Simulation summary

formula	symmetry	theory	remark	enthalpy of formation [eV atom⁻¹]	experiment
CrGeAl₂	I4/mmm, no. 139	BEEF-vdW	-	0.00	-
MnFe₂Sn₃	Cmmm, no. 65	GGA-PBEsol	-	-0.08	-
BaSiSe₃	C2/m, no. 12	PET-OMat-S (machine-learned potential)	-	-1.12	-
NbCuNi	Pma2, no. 28	GGA-PBEsol	-	-0.05	-
LiZrPdIn	P4/nmm, no. 129	GGA-PBEsol	-	-0.42	-
HfTa3Zr4	Cmmm	MS-PBEl	doubtful: it includes the strain energy of another functional's geometry	0.18	-
Ru₃Si	Fm-3m, no. 225	DFT-LDA	doubtful: it includes the strain energy of another functional's geometry	0.08	-
In₄NAs₂Sb	R3m, no. 160	DFT-LDA	doubtful: it includes the strain energy of another functional's geometry	-0.01	-
Aurivillius-phase barium bismuth niobate	-	vdW-DF	doubtful: it includes the strain energy of another functional's geometry	-2.50	-
PdAlCl₆	P-1, no. 2	r²SCAN	-	-1.02	-
AuIn₂	I4/mcm, no. 140	revTPSS	doubtful: it includes the strain energy of another functional's geometry	-0.16	AuIn2 (Fm-3m): formation enthalpy -18 kcal/mol (298.15 K)
ZrMo₃Se₂Te₆	P3m1, no. 156	r2SCAN+rVV10	-	-0.53	-
LaPtGaSi	Cmcm, no. 63	r²SCAN	-	-1.07	-
Nb₂CoCu	I4/mmm, no. 139	GGA-PBEsol	-	0.01	-
Cs₂HfO₃	Cmcm, no. 63	MACE-MPA-0 (machine-learned potential)	-	-2.63	-
BaCaMn₄Sb₄	Pm, no. 6	GGA-PBEsol	-	-0.23	-
bismuth antimonate	Cmmm, no. 65	GGA-PBEsol	-	-1.36	-
CrB-type tantalum monoboride	-	AM05	doubtful: it includes the strain energy of another functional's geometry	-0.89	-
Ir₂Cu₃Al₃	P3m1, no. 156	AM05+SOC	doubtful: it includes the strain energy of another functional's geometry	-0.32	-
manganese selenide	P6₃/mmc, no. 194	DFT-LDA	not the ground state	-0.16	MnSe (α, Fm-3m): formation enthalpy -177.9 kJ/mol (298 K)
Sc₄Cu₃Pd	Cmmm, no. 65	r²SCAN	-	-0.45	-
barium gallate	Pnma, no. 62	GGA-PBEsol	-	-2.13	-
HfTiW₂C₃	Cm, no. 8	PET-OMat-S (machine-learned potential)	-	-0.54	-
SrCaAg₂O₄	C2/c, no. 15	HSE	-	-1.49	-
Ti4InC2O	P-6m2	r²SCAN	-	-1.40	-
Nb₂Fe₃Co	P6₃/mmc, no. 194	GGA-PBEsol	-	-0.20	-
Ta₂Co₃NiSi₄	P-4m2, no. 115	r²SCAN	-	-0.45	-
Ca₃MgZn₂N₂Bi₂	Pm, no. 6	GGA-PBEsol	-	-0.60	-
Mg₄GeTeSe₄	I4/m, no. 87	r²SCAN	-	-1.09	-
ScAg₂InS₄	P2/m, no. 10	r²SCAN	-	-0.96	-
Mg₂Pt₃Si	R-3m, no. 166	HSE	doubtful: it includes the strain energy of another functional's geometry	-0.97	-
Sc4Ir2Zn	R-3m	N12	-	-0.61	-